formula & space group & method & theoretical bandgap energy [eV] \\
\hline
orthorhombic ZnRh3 & Imm2, no. 44 & PBEsol & 0.00 \\